Computed values

Na2Sc24Sb6N21 in P-31m, #162 / r²SCAN / net spin moment 0.00 μ_B/atom
Sc4TaN4 in P3m1, #156 / r²SCAN / volumetric mass density 6.25 g/cm^3 / formation energy with respect to competing phases 94 meV atom⁻¹ / cohesive energy 6.65 eV atom⁻¹ / D(E_F) 0.16 per eV per atom
Tl8TiO6 in R-3, (3-2-12) surface / r2SCAN+rVV10 (remark: perhaps lowered by a distortion) / γ_surf 0.32 J/m^2
CuMg2InW4O16 in P2/c, #13 / HSE06 / computed VBM–CBM gap 2.23 eV
YPbSnGe(151) surface in Cmcm, #63 / r²SCAN / E_vac − E_F 4.02 eV
Ca8In2O11 in P-1, #2, ion: Cu, by: interstitial, directions: 1 / a search for hops corrected in HSE06 (with a learned potential, which alone relaxed some or all structures) / E_m (Cu_i, lowest-barrier path, HSE06) 3.44 eV
Ta6B4C5 in C2/m, no spin / r²SCAN / V/N 10.1 Å³/atom
Na2TiS3 in C2/m, #12 / r2SCAN+rVV10 / formation enthalpy -1.52 eV atom⁻¹